compound  space group  method  average volume per atom [Å³/atom]
Pt3Si  Pm-3m  OFR2  14.5
Ga<sub>2</sub>Al<sub>2</sub>PAs<sub>3</sub>  Cm, monoclinic  r²SCAN+D3(BJ)  21.9
Hf3Se2  I4/mmm  vdW-DF2  23.9
Sr<sub>2</sub>Zn<sub>2</sub>In<sub>2</sub>GaSn<sub>3</sub>  C2, monoclinic  HSE06  26.3